First-principles data

Hf2SnN MAX phase [P63/mmc] by DFT (r2SCAN) => electronic density of states near the Fermi level (within about 0.2 eV) 0.376 states/eV per atom